{"formula": "HfZrO4", "sg": "Pc", "case": "-0.8% (001) biaxial strain", "xc": "GLLB-SC", "electron effective mass [m₀]": 2.11}
{"formula": "AlB5N6", "sg": "R32", "xc": "GFN1-xTB (tight binding)", "electron effective mass [m₀]": 1.25}
{"formula": "ScAlN2", "sg": "R-3m", "case": "uniaxial [11-20] strain of +2%", "xc": "optB88-vdW", "remark": "doubtful", "electron effective mass [m₀]": 0.40}
{"formula": "CdAl2O4", "sg": "I-4", "case": "at a pressure of 4 GPa", "xc": "PBE", "electron effective mass [m₀]": 0.37}
{"formula": "SnSiO4", "sg": "Cc", "xc": "LDA", "electron effective mass [m₀]": 0.90}
{"formula": "ZnSn3O4", "sg": "Pmm2", "xc": "r2SCAN", "electron effective mass [m₀]": 0.47}
{"formula": "Li3NbS2Te2", "sg": "Cmm2", "xc": "PBEsol", "remark": "doubtful", "electron effective mass [m₀]": 1.73}
{"formula": "Li2ZrTeO6", "sg": "R3", "case": "+1.6% biaxial strain parallel to (0001), zero out-of-plane strain", "xc": "PBE", "electron effective mass [m₀]": 0.75}
{"formula": "KVH3", "sg": "Pm-3m", "xc": "r2SCAN", "remark": "doubtful", "electron effective mass [m₀]": 1.21}
{"formula": "Sr2YSbO6", "sg": "Fm-3m", "xc": "r2SCAN", "electron effective mass [m₀]": 0.38}
{"formula": "Li3Bi", "sg": "Fm-3m", "case": "at a pressure of 2 GPa", "xc": "PBE", "electron effective mass [m₀]": 0.35}
{"formula": "SnSi7C8", "sg": "P3m1", "xc": "GLLB-SC", "electron effective mass [m₀]": 0.43}